Computed values

rhombohedral AlLaO3, N_{O}-Va_{La} pair, lowest-energy configuration for each charge state by r²SCAN (remark: rough, as the host's stress is far from linear; the supercell may bias an open shell's anisotropy; not checked against measurements) → rate of change of the formation energy with equibiaxial tensile strain in (001), charge +1, Fermi level at the top of the valence band -36 meV/%, lowest slope of formation energy vs. tensile strain among defect orientations, uniaxial stress along [100], charge +1, Fermi level at the valence band maximum -86 meV/%, max. dE_f/dε over orientations (uniaxial stress ∥ [100], tensile ε > 0, q = +1, EF = E_VBM) 33 meV/%
hexagonal GaN, As_{N}-Mn_{Ga} pair, charge -1, spin 5/2, about C3v symmetry, nucleus: Ga with 4 N at 1.96 to 1.98 Å, 5.66 Å from the atom with the most spin by r2SCAN on HSE06 geometries (remark: the isotropic part lacks core polarization; in a test radical the isotropic part was over 25% off the all-electron value) → A_iso(⁶⁹Ga) -1.76 MHz, Ga-69 dipolar hyperfine constant A_dip (A∥ = A_iso + 2A_dip) 0.23 MHz
an Al vacancy near the interface of Si3N4 on the polar faces of Al0.25Ga0.75N, 5.8 Å into the Al0.25Ga0.75N from interface 1, the metal face, (0001), of Al0.25Ga0.75N against Si3N4, at a site bonded to 4 N by TASK (remark: one site in one model; a metastable level in HSE06; the same calculation in HSE06 missed its lab check) → ε(0/-2) − E_VBM, Al0.25Ga0.75N 1.16 eV
P on N's site in free-standing monolayer ZrNCl (β) by r2SCAN+rVV10 (remark: such values missed their lab check) → charge-state transition level (0/2+) referenced to the VBM 0.87 eV, charge-state transition level (0/2+) under the CBM 1.33 eV, position of the +2/0 defect transition level relative to E_vac -6.08 eV